Computed values

* B1 BaTe, -1.5% strain applied along the [110] axis: DFT-PBEsol mass density 5.274 g/cm3, average nearest-neighbor distance 3.464 Å, shortest Ba–X distance (X in the first shell) 3.464 Å, longest Ba–neighbour distance in the first coordination sphere 3.477 Å, average transverse strain 0.478 %; vs observed: unstrained BaTe (Fm-3m): density 5.13 g/cm³ (298 K)
* HfTaC2 (P4/mmm), 1 + 1 superlattice: DFT-PBEsol mass density 13.84 g/cm3, average nearest-neighbor distance 2.254 Å, unit-cell edge length a 3.195 Å, lattice parameter c 4.509 Å, Ta–neighbour distance averaged over the 6 closest atoms 2.258 Å, Hf–neighbour distance averaged over the 6 closest atoms 2.258 Å; vs observed: Ta0.5Hf0.5C (alloy, rock salt, Fm-3m): density 13.6 g/cm³ (X-ray diffraction)